With r²SCAN+rVV10//rev-vdW-DF2, we obtain for Al(CH3)F2* → Al(CH3)F* + F* on Rh(100) (remark: this method puts whole depositions too far uphill) a reaction energy (each species adsorbed separately) of 0.32 eV.
Calculations on the decomposition of chemisorbed or physisorbed SiFI2 to surface-bound SiFI and I on Co/Si-terminated CoSi2(110) with RPBE//rev-vdW-DF2 (remark: not checked against measurements) yield a reaction energy (each species adsorbed separately) of -0.18 eV.
With RPBE//r²SCAN+rVV10, we obtain for the ligand transfer F* + SiCl4 → Cl* + SiFCl3, which hands Cl to a top Zr atom (originally bonded to 5 F and 3 O; already with 1 Cl in place of as many F) on fluorinated m-ZrO2(-111) with 18.0 F/nm² (1.33 nm² surface cell) (remark: not checked against measurements; the product has a lower form; the starting surface has a lower form; the surface is metastable, as it has a lower form) a reaction energy (from the separated reactants to the separated products) of 1.21 eV and a desorption energy of the gaseous product of -0.53 eV.
With HSE06-D3(BJ)//r²SCAN+rVV10 with a CCSD(T) cluster correction, we obtain for the etch step (*NH)Si(CH3)3 + HCl(g) → *NH2 + SiCl(CH3)3(g) (HCl breaking the last Si-N back bond) on hydroxylated α-cristobalite SiO2(101) (4.9 OH/nm², single silanols) (1.63 nm² surface cell) (remark: not checked against measurements) a reaction energy (from the separated reactants to the separated products) of -0.17 eV, a reaction energy (from the separated reactants to the adsorbed products, before desorption) of -0.65 eV and a desorption energy of the gaseous product of 0.48 eV.
Calculations on the reaction Al(N(CH3)2)2(CH3)* → Al(N(CH3)2)2* + CH3* on Al-terminated D023-ZrAl3(110) with optB88-vdW//rev-vdW-DF2 (remark: this method puts whole depositions too far uphill) yield a reaction energy (each species adsorbed separately) of 0.31 eV.
With rev-vdW-DF2, we obtain for the reaction CH3C(CH)(O)O* + O* → CH3C(C)(O)O* + OH* on Ir(100) (remark: not checked against measurements) a reaction energy (each species adsorbed separately) of 0.07 eV.
With rev-vdW-DF2, we obtain for scission of surface-bound CH2CHCH into surface-bound CH2CH and CH on the N/Ti termination of TiN(100) (remark: not checked against measurements) a reaction energy (each species adsorbed separately) of 1.14 eV.
With RPBE//r²SCAN+rVV10, we obtain for the reaction O-H* + HfI4 → O-HfI3* + HI (first ligand exchange) on hydroxylated α-Al2O3(0001), with 15.3 bridging OH per nm² (1.37 nm² cell) (remark: not checked against measurements) a reaction energy (from the separated reactants to the separated products, at the best site found) of -0.63 eV.